Computed values

scheelite-type sodium periodate by r2SCAN → bulk modulus B0 34 GPa
CrMo₂Se₂S₄ (#160) by r2SCAN+rVV10 → bulk modulus B0 51 GPa
Mn6(PO4)4·H2O (Cc) by r2SCAN+U → bulk modulus B0 104 GPa
ZrBe₅ (#191) by r2SCAN → bulk modulus B0 129 GPa